Simulation summary

When the (110) surface of TaMo2 (space group P4/mmm) (9.0 Å film) is calculated with HISS (remark: doubtful: it includes the strain energy of another functional's geometry), the surface energy σ is 3.32 J m-2.